Simulation summary

- monoclinic zirconia [P21/c], substitutional B impurity at the Zr site (B_Zr), q = -1, B relaxed into a vacancy–B_i-like complex, phonon–electron scattering omitted, n_def = 1 × 10^20 cm^-3: HSE06 (partly with r2SCAN force constants) + T-matrix and Boltzmann transport (remark: the same calculation in r2SCAN missed its lab check on dopants that give free carriers; the host's anharmonic force constants fit less well than usual) mean phonon-defect scattering rate at 1.5 THz (mass perturbation only) 0.33 ns⁻¹, mean phonon-defect scattering rate at 2 THz (mass perturbation only) 0.99 ns⁻¹, mean phonon-defect scattering rate at 3 THz (mass perturbation only) 5.1 ns⁻¹, mean phonon-defect scattering rate at 4 THz (mass perturbation only) 16 ns⁻¹, mean phonon-defect scattering rate at 6 THz (mass perturbation only) 65 ns⁻¹, mean phonon-defect scattering rate at 8 THz (mass perturbation only) 64 ns⁻¹
- gaseous ZnMe(CH2tBu): PBE0-D3(BJ) min. d(Zn-C) (central atom–ligand) 1.928 Å, r_max(Zn–C), central atom to ligand 1.941 Å, IAO atomic charge at the Zn centre 1.16 e, q_Bader(Zn), central atom 0.81 e
- rutile TiO2 with 2 Pb for Ti and 2 O vacancies in 8 formula units, lowest arrangement found, stress-free, space group Cm, the ideal rutile cell's axes a ≤ b: r2SCAN+rVV10 (remark: this method missed its lab check; the rutile cell is probably only metastable; the rutile cell is partly reconstructed; the cell is polar, so this may be a frozen ferroelectric's response; undoped rutile TiO2 comes out much too soft) frequency of the soft mode polarized along a 138 1/cm, soft-mode frequency along the b axis 138 1/cm, ω_soft (E ∥ c) 47 1/cm, soft-mode dielectric strength normalised to the sum over all polar phonons (E ∥ a) 0.21, ratio of the soft-mode dielectric strength to the ionic permittivity along b 0.21, soft-mode fraction of the ionic dielectric tensor component ε_ion,cc 0.41
- an intermediate of the gas-phase ligand exchange MoF6 + Al(CH3)2Cl → MoClF5 + Al(CH3)2F, singlet, with both the old and the new bonds: ωB97X-D3(BJ) length of the Mo–F bond that is cleaved in the reaction 2.10 Å, Mo-F MBO (bond broken on reaction) 0.43, length of the Al–Cl bond that is cleaved in the reaction 2.31 Å, Al-Cl MBO (bond broken on reaction) 0.54, d(Mo–Cl) for the bond formed by the reaction 2.55 Å, Mo–Cl Mayer BO (bond made in the reaction) 0.77
- the gas-phase ligand exchange Ru(C2H5)Cp(CO)2 + SiH2Cl2 → RuCpCl(CO)2 + SiH2ClCH2CH3: ωB97X-D3(BJ) entropy change of the reaction at 298 K and 1 bar 16.1 J/(mol K), ZPE contribution to the enthalpy of reaction -1.4 kJ/mol
- clean α-Al2O3(0001), F atom (bonded to C; one of 4 alike) of intact adsorbed hexafluoroacetylacetone (enol), areal coverage of 0.73 per square nanometer: r2SCAN+rVV10 (remark: at best metastable, as a reacted form is lower; a bond of the surface opens) internuclear distance of the fluorine-carbon bond 1.32 Å, vertical position with respect to the top non-H surface atom prior to adsorption 4.3 Å
- an adlayer of atomic H on Si-terminated IrSi(011) (axes b < a < c), 1.57 nm² cell: r2SCAN+rVV10//rev-vdW-DF2 (remark: not checked against measurements) mean energy of formation per adsorbate from H2(g) at 0.6 per nm² -0.53 eV, mean energy of formation per adsorbate from H2(g) at 7.6 per nm² -0.62 eV, mean energy of formation per adsorbate from H2(g) at 10.2 per nm² -0.63 eV, mean energy of formation per adsorbate from H2(g) at 12.7 per nm² -0.57 eV, mean energy of formation per adsorbate from H2(g) at 17.8 per nm² -0.41 eV
- single indium atom on free-standing graphene with a divacancy whose 4 rim carbons each carry one H: r2SCAN+rVV10 (remark: not checked against measurements) trans-sheet penetration energy barrier measured from the as-landed position 3.38 eV
- orthorhombic NbRhSi [Pnma], after r2SCAN structural relaxation, unit cell with b < a < c: r2SCAN + SOC resistivity–mean free path product for transport along a, constant-λ approximation 58.1 ×10⁻¹⁶ Ω m², ρλ along the b axis at constant λ 42.8 ×10⁻¹⁶ Ω m², ρ₀λ product along c (constant mean free path approximation) 57.8 ×10⁻¹⁶ Ω m², product of bulk resistivity and electron mean free path ρ0λ (constant λ, conductivity averaged over directions) 51.9 ×10⁻¹⁶ Ω m²
- reaction of OH⁻ with the cyclic SiF2O(SiH2O) cluster in water (strained SiO2 model, breaking the Si–O bond of SiF2-O), extra explicit waters: 3, etchant: 1 M, mechanism: associative: PBE0-D3(BJ)/SMD//B3LYP-D4 (remark: this method missed its lab check; no saddle was found, so a constrained structure stands in for it; in ωB97M-V/SMD it lies below a neighboring minimum, so is no barrier from that side) activation free energy ΔG‡ from the isolated reactants to TS1 at 25 °C (H transfer with formation of the Si-O bond) 36.2 kJ/mol
- a regular In-O bond near the interface of amorphous SiO2 on amorphous InGaZnO4 (model 2), 0.4 Å into the amorphous SiO2 from interface 1, total charge 0, reaction: In-O + H2O → In-OH + H-O: HSE06 (remark: one path at one site in one model; the bonds that change differ from those named; an end point may not be fully relaxed; may include a change elsewhere in the stack; not checked against measurements) activation energy of the reverse reaction 0.20 eV
- formation of CHNC* and H* from adsorbed CH2NC on (010)-oriented ScSi with Sc/Si surface termination (Miller indices for c < a < b): harmonic transition-state theory on RPBE//rev-vdW-DF2 log10 k_fwd (s⁻¹) at 200 °C 2.5, log10 k_fwd (s⁻¹) at 300 °C 4.4, log10 k_fwd (s⁻¹) at 400 °C 5.7
- antipolar Pbca HfO2 co-doped with 6.25% Ta on the cation sublattice and 3.12% N on the anion sublattice, σ = 0, single SQS configuration, Hf30Ta2O62N2: r2SCAN (remark: not checked against measurements) min(apc, bpc, cpc) 4.999 Å, bpc (apc ≤ bpc ≤ cpc) 5.061 Å, longest cell edge in the pseudocubic setting 5.222 Å
- a-HfO2 with an OH site density of 6.7 sites/nm², reaction PhCOOH → C7H5O2* + H* (by O-H scission; PhCOOH = benzoic acid), in-plane cell area 1.19 nm², pressure of the gas 10 Pa: transition-state theory on HSE06-D3(BJ)//r2SCAN+rVV10 (remark: r2SCAN+rVV10 missed its lab check on sticking probabilities; no saddle was found; one patch of a glass that a learned potential made; other bonds change too; the product can fall back, so it assumes a further step that takes 1 s) common logarithm of the net per-site reaction rate in s⁻¹ at 150 °C, competition from other reactions ignored -2.5, common logarithm of the net per-site reaction rate in s⁻¹ at 250 °C, competition from other reactions ignored -2.0, common logarithm of the net per-site reaction rate in s⁻¹ at 350 °C, competition from other reactions ignored -2.0, common logarithm of the net per-site reaction rate in s⁻¹ at 450 °C, competition from other reactions ignored -3.4
- polar Pca2₁ phase of HfO2 with 3.12 cat.% La and 3.12 cat.% Nb, σ = 0, single SQS configuration, Hf30LaNbO64: r2SCAN ⟨ε^S⟩, static relative permittivity 22.9, static dielectric constant for E ∥ a (long axis), clamped cell 20.2, static dielectric tensor component ε22 at constant strain 25.1, static dielectric tensor component ε33 at fixed strain, with 3 along the polar axis c 23.5
- oxygen vacancy (V_O) in amorphous indium gallium oxide with In:Ga = 1:5, realization no. 1 of the 180-atom cell: HISS (remark: a learned potential made the glass; not checked against measurements) Em (long-range, from the deepest site), q = +2 1.70 eV
- beta-silicon nitride, substitutional Be impurity at the Si site (Be_Si): DD-RSH-CAM (remark: a further charge may be stable) highest thermodynamically stable charge state 0.00 e, lowest thermodynamically stable charge state -2 e
- interstitial H in amorphous Ga-Zn oxide (Ga:Zn = 1:5), 150-atom sample no. 5: HSE06 (remark: a learned potential made the glass; not checked against measurements; the RPA puts such levels lower in energy) E_CBM − ε(+1/-1) for the lowest-energy site at each q (hydride only at q = -1) -0.67 eV, (+1/-1) charge transition level below the conduction band minimum, between the most stable site of each charge state -0.41 eV
- beta-gallium oxide [C2/m], substitutional Ir impurity at the Ga site (Ir_Ga), 4i lattice site bonded to 6 O, mean bond length 2.00 Å, formation energies referenced to the elements in their standard phases: r2SCAN with HSE06 band edges (remark: not checked against measurements) ΔHf (EF = E_VBM + Eg/2) 3.52 eV, q minimizing the formation energy E_f(q) at EF = Eg/2 above the VBM 1 e
- rutile titanium dioxide, substitutional W impurity at the Ti site (W_Ti), charge +2, atom: O with 1 W at 1.91 Å and 2 Ti at 2.05 to 2.06 Å, 1.9 Å from the defect: r2SCAN ΔSCF (remark: such values missed their lab check) ΔEB(O 1s) relative to the perfect crystal 0.48 eV, O 1s initial-state CLS vs. defect-free bulk 0.44 eV, ΔEB(O 1s) due to final-state effects (vs. the pristine host) 0.04 eV
- CH3Cl on Ni-terminated δ-Ni2Si(100), indexed with b < a < c: RPBE//rev-vdW-DF2 (remark: the same calculation in rev-vdW-DF2 missed its lab check) adsorption energy (negative values indicate binding) -0.24 eV, formation energy E_f with respect to gaseous CH4, HCl and H2 0.70 eV
- M-phase (P21/c) Hf0.5Zr0.5O2 (001) film with 6 layers of metal ions and vacuum on both sides, layer-by-layer Hf/Zr alternation, 1 O per surface exchanged for F (2 F per O) in a 27 Å² cell: r2SCAN on r2SCAN+rVV10 geometries (remark: not checked against measurements) surface formation energy (mean of both faces, relative to the crystal and free HF and H2O at 0 K) -0.06 J/m2, relative energy ΔE with the bulk m-phase (P21/c) and isolated HF and H2O at 0 K as reference states -17.1 meV per cation, parent-crystal ΔE vs. bulk monoclinic (P21/c) 0.3 meV per cation, total-energy change per oxygen atom of the bare film replaced by 2 F, with uptake of HF and release of H2O (exothermic if negative) -2.877 eV, absolute vacuum-level difference between the two surfaces 0.07 eV
- hexagonal vanadium disilicide [P6222], unsupported 0.21-nm-thick nanosheet with (0001) faces, made, 1-atom-thick layer: RPBE on rescaled r2SCAN geometries largest local magnetic moment on any atom 2.54 μ_B, minimum local magnetic moment (negative if antiparallel to the largest) -0.01 μ_B, net total of the atom-resolved magnetic moments (3-atom cell) 2.52 μ_B
- an S vacancy near the interface of amorphous HfO2 on monolayer WS2, 1.5 Å into the monolayer WS2 from interface 2, at a site bonded to 3 W: HISS (remark: one site in one model; one charge is only metastable; the same calculation in HSE06 missed its lab check) (-1/-2) charge transition level above the VBM of monolayer WS2 2.29 eV